Simulation summary

With r2SCAN with spin–orbit coupling, we obtain for NbIr (space group P4/mmm) (r2SCAN structure) (remark: the lattice has imaginary phonons at 295 K in one or more functionals) a ⟨v_F⟩ of 7.16 ×10⁵ m/s.
With DFT (PBEsol), we obtain for polar orthorhombic (Pca21) HfO2 with Ni on 9.38% of the cation sites and compensating vacancies on 4.69% of the O sites (stress-free, one quasi-random Hf29Ni3O61 cell) (remark: not checked against measurements; the gap is narrow, which makes responses unsure) a bulk modulus (Voigt–Reuss–Hill average) of 194 GPa and a shear modulus (Voigt–Reuss–Hill average) of 85 GPa.
With PBE0-D3(BJ)/SMD//B3LYP-D4, we obtain for the SiH-NH + H3PO4 reaction (aq, Si–N cleavage, corner site of the Si4(NH)6 cage model of silicon nitride, other corners bearing H) (3 further explicit waters, etchant at 1 mol/L, direct path with no adduct) (remark: this method missed its lab check; the change with temperature is unreliable; ωB97M-V's Si-N barriers are far below those from measured etch rates) a decadic logarithm of the Eyring–Polanyi rate per bond in s⁻¹ at 80 °C with etchant at 1 mol dm⁻³ of 10.5 and a decadic logarithm of the Eyring–Polanyi rate per bond in s⁻¹ at 160 °C with etchant at 1 mol dm⁻³ of 9.7.
With PBEsol + Boltzmann transport with a constant relaxation time, we obtain for PtBi2 (space group P31m) (r2SCAN structure) (remark: the same calculation in r2SCAN missed its lab check on Hall coefficients for a constant mean free path; without dispersion, so weakly bound layers or chains may lie too far apart) a 295 K ordinary Hall coeff. (low field, B along a, − for electrons, + for holes) of 2.97 ×10⁻¹⁰ m³/C, a weak-field ordinary Hall constant at 295 K for a c-axis field (positive if hole-like) of 5.73 ×10⁻¹⁰ m³/C and an orientationally averaged weak-field ordinary Hall coefficient at 295 K of 3.89 ×10⁻¹⁰ m³/C.